tetragonal Na3SbS4 (P-421c), (001) surface, 10.8 Å film
functional: r2SCAN meta-GGA
γ_surf: 0.28 J m⁻²

BaMnP2Rh (I-4m2, tetragonal), (100)-oriented surface, 5.9 Å thick film
functional: DFT (PBEsol)
γ_surf: 1.45 J m⁻²

AuCu2 (I4/mmm, tetragonal), (110)-oriented surface, 10.8 Å thick film
functional: DFT-LDA
remark: doubtful: it includes the strain energy of another functional's geometry
γ_surf: 1.48 J m⁻²

Ca2O4Sn (Pbam, orthorhombic), (100)-oriented surface, 11.5 Å thick film
functional: rigid-ion Morse (force field)
γ_surf: 1.69 J m⁻²

Al3CuRu (I4mm, tetragonal), (110)-oriented surface, 4.4 Å thick film
functional: r2SCAN meta-GGA
γ_surf: 1.46 J m⁻²

B2GdRu2 (Fddd, orthorhombic), (001)-oriented surface, 7.3 Å thick film
functional: r2SCAN meta-GGA
remark: doubtful: it includes the strain energy of another functional's geometry
γ_surf: 2.25 J m⁻²

Sr2AlBiO6 (I4/m), (100) surface, 8.3 Å film
functional: DFT-LDA
remark: doubtful: it includes the strain energy of another functional's geometry
γ_surf: 1.50 J m⁻²

LaPtPdGa2 (P4/nmm), (100) surface, 8.6 Å film
functional: r2SCAN meta-GGA
γ_surf: 1.20 J m⁻²

CCaNNi (P4/nmm, tetragonal), (100)-oriented surface, 8.6 Å thick film
functional: DFT-LDA
remark: doubtful: it includes the strain energy of another functional's geometry
γ_surf: 1.72 J m⁻²

Al2La4Zn (R-3m, rhombohedral), (10-11)-oriented surface, 8.9 Å thick film
functional: r2SCAN meta-GGA
γ_surf: 0.94 J m⁻²

AgLaPb (P63mc, hexagonal), (11-20)-oriented surface, 9.7 Å thick film
functional: r2SCAN meta-GGA
γ_surf: 1.01 J m⁻²

Cs2AgAuCl6 (I4/mmm), (100) surface, 10.8 Å film
functional: HSE06 hybrid DFT
γ_surf: 0.09 J m⁻²